| Compound | Symmetry | Case | Method | Result |
|---|---|---|---|---|
| IrPtSi2 | Pmn21 | - | SevenNet-0 (machine-learned potential) | lowest zone-center optical phonon frequency (negative if imaginary) 34.34 cm^-1 |
| RbPb2PBr2 | P-6m2 | - | PBE | lowest zone-center optical phonon frequency (negative if imaginary) 31.34 cm^-1 |
| Al2PAs | No. 160 | - | PBEsol | lowest zone-center optical phonon frequency (negative if imaginary) 85.47 cm^-1; average high-frequency dielectric constant 8.937 |
| InAu3O2 | Pmma | - | MACE-MPA-0 (machine-learned potential) | lowest zone-center optical phonon frequency (negative if imaginary) -39.73 cm^-1 |
| Ta2WN3 | No. 155 | - | SevenNet-l3i5 (machine-learned potential) | lowest zone-center optical phonon frequency (negative if imaginary) 66.01 cm^-1 |
| Cu3CoNi2P3 | No. 38 | - | PET-OMat-S (machine-learned potential) | lowest zone-center optical phonon frequency (negative if imaginary) 87.42 cm^-1 |
| Be3ZnSSe3 | No. 160 | - | PBE | lowest zone-center optical phonon frequency (negative if imaginary) 108.5 cm^-1; average high-frequency dielectric constant 6.090; direction-averaged n(0) 2.468; refractive index difference ne − no -0.010 |
| AlSb (aluminium antimonide) | No. 63 | -1.5% [010] uniaxial strain | PET-OMat-S (machine-learned potential) | lowest zone-center optical phonon frequency (negative if imaginary) 45.52 cm^-1 |